Within DFT (r2SCAN), an In atom (bonded to 6 O; to 5 O without the defect; 2.56 Å from the defect) at interstitial H (charge +1; as a hydroxyl; nearest metals In at 2.6 Å, Zn at 2.6 Å, In at 2.7 Å, In at 2.7 Å and In at 3.0 Å) in In-Zn-O in the amorphous phase (In:Zn at. ratio 2:1) (remark: such values missed their lab check, which had only other elements; a learned potential made the glass; includes a lasting rearrangement of the glass) is found to have a ¹¹⁵In C_Q of 162 MHz and an EFG asymmetry parameter η of 0.53.

cubic ZnSe (zinc selenide) (#216) (in shear on (111) along [1-10], other stresses relaxed) was studied in DFT (r2SCAN), where its min. Zn-Se distance at max. stress (neighbors defined at zero strain) equals 2.43 Å and its max. Zn-Se interatomic distance at max. stress (zero-strain neighbor list) equals 2.57 Å.

Mg on Si's site next to Ti on Si's site in 4H-SiC (P63mc) (4H polytype, charge 0, spin 1, on the quasi-cubic site of Si and the quasi-cubic site of Si, about C1 symmetry, nucleus: C with 3 Si at 1.85 to 1.87 Å and 1 Mg at 2.14 Å, with the most spin) was studied in PBEsol on HSE06 geometries (remark: the ground state is unsure), where its A_iso(¹³C) equals 11.8 MHz, its ¹³C anisotropic hyperfine parameter b (A∥ = a + 2b) equals 16.2 MHz and its local spin population from Voronoi analysis equals 0.357 electrons.

Within G0W0@ωB97X-D3(BJ)//ωB97X-D3(BJ), gaseous CH3CF=CH2 (name: 2-fluoropropene) is found to have a vertical ionization energy from occupied level 1 (counted from the HOMO, degenerate levels as one) of 10.0 eV, a vertical ionization energy from occupied level 2 (counted from the HOMO, degenerate levels as one) of 13.4 eV, a vertical ionization energy from occupied level 3 (counted from the HOMO, degenerate levels as one) of 14.2 eV, a vertical ionization energy from occupied level 4 (counted from the HOMO, degenerate levels as one) of 14.7 eV, a vertical ionization energy from occupied level 5 (counted from the HOMO, degenerate levels as one) of 14.9 eV and a vertical ionization energy from occupied level 6 (counted from the HOMO, degenerate levels as one) of 16.5 eV.

Within HSE06 ΔSCF on r2SCAN+rVV10 geometries, a surface Zr atom (bonded to 6 O, and to Cl of the adsorbate; 1.5 Å below the adsorbate-free surface's top heavy atom; one of 2 alike) beside reacted PCl3 (split into ClP (on O) and 2 × Cl (on Zr)) on hydroxylated m-ZrO2(-111) at a bridging OH coverage of 4.5 nm⁻² (coverage 0.75 per nm²) (remark: its lab check passed, but had no case like this; its calibration, in a metal, may not carry over; other products may be lower; less sure for a transition metal in a compound) is found to have a BE(Zr 3d5/2) relative to E_vac of the surface prior to adsorption (single-line experimental calibration) of 186.29 eV.

Within r2SCAN+rVV10 on rev-vdW-DF2 geometries, an ordered monolayer of the alkyne C12H5F17 (Ge-H* + R-C≡CH → Ge-CH=CHR*, R = 1H,1H,2H,2H-perfluorodecyl) on H-capped Ge(111) (every first-layer Ge bearing a single H) (2.41 molecules per nm², 1 per cell) (remark: this kind of calculation missed its lab check; such changes were mostly too negative) is found to have a coating-induced vacuum level shift without band bending of 0.64 eV.

Within DFT-PBEsol, perovskite-type SrZrO3 with 2 Y and 1 vacancy, both on the Sr sublattice, per 8 formula units (lowest arrangement found, stress-free, space group Pm, pseudocubic axes a ≤ b ≤ c, single domain at 0 K and fixed strain) (remark: the same calculation in r2SCAN+rVV10 missed its lab check; the cell is polar, so this may be a frozen ferroelectric's response) is found to have an average static dielectric constant of 30.3, a static dielectric constant along a of 33.9, an εb(0) of 29.6 and a c-axis static κ of 27.5.

aqueous etching of the Hf-O bond in a Hf(OH)3-OTi(OH)3 cluster modelling doped or mixed HfO2 by HF assisted by H3O⁺ (3 further explicit waters, etchant at 1 mol/L, its parts already together, an alternative to the lowest path found, a path on which the metal first binds the new group) was studied in PBE0-D3(BJ)/SMD//B3LYP-D4 (remark: this method missed its lab check; the metal has fewer neighbors than in many solids, so may react far more easily than its film; the metal may hold too few waters; ωB97M-V's barriers on metals are below measured ones; forms with a further bridge, which can be much lower, were left out), where its activation free energy at 25 °C (largest rise from the reactants or any earlier minimum) equals 77.1 kJ mol⁻¹.